DFT results

Compound	System	Theory	Remark	Reaction energy (from the separated reactants to the adsorbed products) [eV]
bare Ru(0001)	reaction Hf(NMe2)4 → C8H23HfN4* + H* (by C-H scission; Hf(NMe2)4 = tetrakis(dimethylamido)hafnium) at a full inhibitor layer of methanesulfonic acid (bound by MeSO3H → CH3SO3* + ½ H2; 5.7 per nm²), 1.57 nm² cell	rev-vdW-DF2//r2SCAN+rVV10	not checked against measurements; a product has no bond to the surface, and might desorb; includes a rearrangement of the surface; the inhibitors move aside, over an unknown barrier	-1.56